Q: What does DFT-r2SCAN give for WAlSi (P3$_{2}$12)?
A: The shear modulus is 139 GPa and the Young's modulus is 341 GPa.